fluorinated α-Al2O3(0001), with 10.2 F per nm², reaction Al(THF)2* + 3 F* → Al vacancy + AlF3(THF)2(g) at a top Al atom (originally bonded to 3 F and 3 O), in a rebuilt form of the surface, 1.37 nm² cell | r2SCAN+rVV10 (remark: not checked against measurements; a state may be metastable; the surface has many rebuilt forms, and lower ones may exist) | desorption energy of the etch product: 5.00 eV
(0001) facet of LaF3, reaction La(tfac)3* → La vacancy + La(tfac)3(g) (tfac = trifluoroacetylacetonate) at a top La atom (originally bonded to 9 F), A = 1.33 nm² per surface cell | RPBE//r2SCAN+rVV10 (remark: not checked against measurements; a state may be metastable) | desorption energy of the etch product: -1.07 eV